Calculated properties

HSE06 band edges on the r²SCAN+rVV10 line-up gives a shorted capacitor of tetragonal (P42/nmc) Hf0.5Zr0.5O2 (100) between Ru(0001) electrodes (8 cation planes thick, ordered alloy, clamped to the polar phase's lattice, pseudocubic indices, fourfold axis in the plane along the polar phase's long axis, hcp Ru strained to fit the film, abrupt single-domain model) (remark: this method missed its lab check; the electrode is strained by up to 5.9%) a Φ_Bn averaged over both interfaces of 2.33 eV and an average p-type Schottky barrier height of the two interfaces of 3.66 eV.
DFT (r2SCAN) predicts that an extra Mg atom in amorphous La2Si2O7 (charge +2, mean over cells' lowest sites) (remark: this method missed its lab check; a learned potential made the glass) has a nearest-neighbour distance from Mg of 1.97 angstrom.
RPBE//rev-vdW-DF2 gives MoOCl adsorbed on the Si-terminated Mo3Si(110) surface pre-covered by 11.8 O nm⁻² (surface cell area 1.35 nm²) (remark: the same calculation in rev-vdW-DF2 missed its lab check on clean surfaces; the surface itself rearranges; the layer rearranges into a higher form than its reference, and a lower one may exist; the layer has a lower arrangement that the search missed) an adsorption energy E_ads (negative = bound) of -3.37 eV and a change in adsorption energy relative to the clean surface (positive = weaker binding) of 0.56 eV.
DD-r²SCAN predicts that Ir on Al's site in wurtzite AlN [P63mc] (net spin 3 μB at charge -1 and 2 μB at charge -2) (remark: such values missed their lab check) has a Franck–Condon energy E_FC in final charge state -1, from the ground-state geometry of initial charge state -2 of 1.06 eV, a S (q = -1, from the q = -2 geometry) of 60, an accepting-mode phonon energy ħΩ for charge state -1, along the -1/-2 configuration coordinate of 15 meV, a Franck–Condon energy E_FC in final charge state -2, from the ground-state geometry of initial charge state -1 of 0.94 eV, a S (q = -2, from the q = -1 geometry) of 42 and an accepting-mode phonon energy ħΩ for charge state -2, along the -1/-2 configuration coordinate of 18 meV.
RPBE gives P in place of Sc at the Al3Sc(111)/SiC(111) (3C polytype, Si-terminated) coincidence interface (1 solute per 1.16 nm², 4:13 surface unit cell match, twist angle 13.9°, SiC strain 4.1% and 4.1%) (remark: not checked against measurements; an idealized interface, with no sites tried inside the SiC) a solute segregation energy to the energetically preferred site from a substitutional site in bulk Al3Sc (negative if bound) of -1.80 eV.
HSE06-D3(BJ)//r²SCAN+rVV10 gives the reaction O-SiH3* + iPrOH → O-SiH2(OiPr)* + H2 (co-reactant's ligand exchange; following O-H* + SiH3(NiPr2) → O-SiH3* + HNiPr2; the grafted Si is bonded to one O of the surface) on α-cristobalite SiO2(101) with 4.9 single silanols per nm² (1.63 nm² cell) a theoretical thin-slab E_g including surface states prior to reaction of 7.51 eV, an energy of the slab's highest occupied state with respect to vacuum prior to reaction of -8.86 eV, a pre-reaction slab LUMO (vs. vacuum) of -1.35 eV, a theoretical band gap of the thin slab at the transition state (surface states included) of 5.96 eV, a theoretical thin-slab E_g including surface states after reaction and desorption of any gaseous byproduct of 7.10 eV and a highest occupied level of the slab relative to the vacuum level after the reaction and removal of any gaseous product of -8.12 eV.
PBEsol ΔSCF on r²SCAN+rVV10 geometries predicts that a Cl atom (bonded to Si, and to Al of the surface) of intact adsorbed SiMe3Cl on bare a-Al2O3 (surface coverage 0.90 nm⁻²) (remark: not checked against measurements; one small patch, and a learned potential made the glass; at best metastable, as a reacted form is lower) has a core-level shift (CLS) of Cl 2p3/2 with respect to Cl bound to Si in the free chlorotrimethylsilane molecule of 0.95 eV.
r²SCAN+rVV10 with HSE06 band edges gives a Ta atom occupying an Al lattice site in tetragonal ordered Ga0.5Al0.5Sb [P-4m2, tetragonal] (ordered phase of the alloy) (remark: such peaks were too low in GaN) a PL band maximum ħω_max for radiative capture of a CBM electron in charge state +1 of 0.74 eV.
DFT (LDA) predicts that a bilayer of ZrSSe (S-Zr-Se from the bottom) on SnSe2 sliding from AbC AbC to AbC BcA stacking (sites lettered from the bottom, anions in capitals, strained to a common lattice) (remark: not checked against measurements) has a peak shear stress τ_max, sliding from the AbC AbC stacking of 394 MPa.
r²SCAN ΔSCF on r²SCAN+rVV10 geometries predicts that a C atom (bonded to 3 H and Al; C-Al 1.96 Å) of intact adsorbed AlMe3 on HfO2(-111) (monoclinic, clean surface) (surface coverage 0.76 nm⁻²) (remark: not checked against measurements) has a shift in C 1s binding energy from that of C bonded to 3 H and Al in gaseous trimethylaluminum (TMA) of -1.45 eV, an initial-state component of the C 1s chemical shift with respect to C with one Al and 3 H neighbours in trimethylaluminium vapour of -0.53 eV and a final-state part of the C 1s binding-energy shift vs. C bonded to 3 H and Al in gas-phase TMA of -0.92 eV.
a mean-field microkinetic model on RPBE//rev-vdW-DF2 (worse than guessing on published processes) predicts that thermal ALD of RhSi on Si-terminated MnP-type RhSi(011) (axes b < a < c) from [RhCl(PF3)2]2, then SiH3Cl (doses: 10 Pa for 2 s then 100 Pa for 10 s, with 5 s purges) (remark: this model missed its lab check; growth from the precursor alone may be false; some by-products' volatility is assumed; saturation is unsure, as dense layers rebuild the surface; a dose's limit may be the assumed depth at some temperatures; near this end, the deposit may be partly another silicide or the metal) has a T_low of the atomic layer deposition window, scanned from 50 to 400 °C of 275 °C.
harmonic transition-state theory on rev-vdW-DF2 predicts that the elementary step *CH3CCH3 → *CH3CCH2 + *H on the Ni/Si-terminated (010) facet of NiSi in the cell setting with b < a < c (remark: this method missed its lab check on barriers; the barrier may be too low, as DFT didn't follow the whole path) has a base-10 logarithm of the forward reaction rate constant in s⁻¹ at 200 °C of 4.2, a base-10 logarithm of the forward reaction rate constant in s⁻¹ at 300 °C of 5.7, a base-10 logarithm of the forward reaction rate constant in s⁻¹ at 400 °C of 6.7 and a log10 k_b (s⁻¹ per site, unit coverages) at 300 °C of 5.5.
r²SCAN ΔSCF predicts that an In atom (neighbours O at 2.07, 2.10, 2.14, 2.25 and 2.31 Å; nearest metal Ga at 3.28 Å; 3.21 Å from the defect) at an O vacancy (charge +2; the missing O was bonded to 3 In; nearest metals In at 2.7 Å, In at 2.7 Å, Ga at 2.8 Å, In at 2.9 Å and In at 3.2 Å) in amorphous ternary oxide containing indium and gallium in a mole ratio of 1 to 1 (remark: not checked against measurements; a learned potential made the glass; without the cell's charged background, about 0.2 eV higher per unit of positive charge) has an In 3d chemical shift in binding energy, referenced to the average of all In sites in the defect-free film of 0.68 eV.
DFT (r2SCAN) predicts that a Zn atom (bonded to 4 O; 2.59 Å from the defect) at interstitial H (charge +1; as a hydroxyl; nearest metals Ga at 2.5 Å, Zn at 2.6 Å, Ga at 2.7 Å, In at 2.7 Å and In at 2.8 Å) in amorphous In-Ga-Zn-O (In:Ga:Zn = 1:1:2) (remark: not checked against measurements; a learned potential made the glass; includes a lasting rearrangement of the glass; without the cell's charged background, about 0.2 eV higher per unit of positive charge; with the core hole its sign may differ) has a Zn 1s binding energy shift in the initial-state approximation, relative to the Zn mean in the pristine film of 0.33 eV and a change in the atom's initial-state Zn 1s binding energy on introducing the defect of -0.19 eV.
RPBE on r²SCAN geometries gives Sc on Zr's site in ZrN [Fm-3m] (rich limits set by the pure elements or spontaneous vacancies, ignoring other compounds) (remark: not checked against measurements) a solution energy of Sc under Zr-rich conditions, relative to bulk Sc of -1.00 eV and a solution energy of Sc under N-rich conditions, relative to bulk Sc of -2.97 eV.
DFT (r2SCAN) gives a Be atom occupying a Ga lattice site neighboring the Li interstitial in hexagonal gallium nitride (defect charge of 0) a Bader charge on a single Ga atom at 3.6 Å from the defect centre of 1.59 e, a Bader charge on a single Ga atom at 3.9 Å from the defect centre of 1.61 e and a Bader charge on a single Ga atom at 4.0 Å from the defect centre of 1.61 e.
DFT (r2SCAN) predicts that NiAl [Pm-3m] (in shear on (112) along [11-1], other stresses relaxed) (remark: past the first instability in r2SCAN) has a τ_true(γ = 35%) of 17.6 GPa.
PBEsol on HSE06 geometries predicts that Be on Ga's site next to Ca on Ga's site in beta-Ga2O3 [C2/m] (charge -1, spin 1/2, on the Ga site with 4 O at a mean 1.84 Å and the Ga site with 6 O at a mean 2.00 Å, about C1 symmetry, nucleus: Ga with 6 O at 1.92 to 2.06 Å, 2.06 Å from the atom with the most spin) (remark: the isotropic part lacks core polarization) has a Fermi contact term for ⁶⁹Ga of -46.3 MHz and a b(⁶⁹Ga) (axial hf term, A∥ = a + 2b) of 0.49 MHz.
LDA on PBEsol geometries predicts that Ir36Ta54N10 in the amorphous state (quenched from the melt) (remark: not fully relaxed; a learned potential made the glass) has a DOS at the Fermi level of 0.63 states/(eV atom).
DFT (r2SCAN) predicts that the Mn interstitial in monoclinic YAl3N4 [Cm, monoclinic] (ordered phase of the alloy) (remark: this charge state isn't settled) has a nearest-neighbor Mn-N distance (charge state -2) of 1.96 angstrom.
DFT (r2SCAN) gives an In atom (bonded to 5 O; 3.52 Å from the defect) at an O vacancy (charge +2; the missing O was bonded to 2 In and 1 Ga; nearest metals Ga at 2.1 Å, In at 2.2 Å, In at 2.3 Å, In at 3.1 Å and Zn at 3.4 Å) in amorphous In-Ga-Zn-O (In:Ga:Zn = 3:1:1) (remark: not checked against measurements; a learned potential made the glass; without the cell's charged background, about 0.2 eV higher per unit of positive charge; with the core hole its sign may differ) an In 1s binding energy shift in the initial-state approximation, relative to the In mean in the pristine film of 0.24 eV and a change in the atom's initial-state In 1s binding energy on introducing the defect of -0.23 eV.
DD-PBE0 predicts that nitrogen substituting for oxygen in amorphous gallium zinc oxide with Ga:Zn = 2:1 (O site, pre-defect bonds 1.83/1.84 Å to Ga and 2.02 Å to Zn, E_F = E_C, vs. ½N2 and ½O2) (remark: a learned potential made the glass; not checked against measurements, and a related check on crystals missed; one site in one model) has an energy of formation for charge state +1 of 7.14 eV and an energy of formation for charge state -1 of 3.35 eV.
hybrid DFT (HSE06) predicts that the C interstitial in rhombohedral Bi3SbTe6 [R-3m, rhombohedral] (ordered phase of the alloy) (remark: a lower state may be missing; a charge may not be stable; a further charge may be stable; this method missed its lab check) has a most positive stable charge state of 4 e.
r²SCAN+rVV10 predicts that GaMe3 adsorbed on amorphous Si3N4 with 4.3 F and 4.3 NH per nm² (adsorbed without dissociation, 0.86/nm²) (remark: one small patch, and a learned potential made the glass; the surface is metastable, as it has a lower form) has an E_def(surface) of 0.15 eV, an adsorbate strain energy (distortion/interaction analysis) of 0.14 eV, an adsorbate-surface interaction energy relative to the deformed fragments of -1.07 eV and a change in nonlocal dispersion energy on adsorption of -0.32 eV.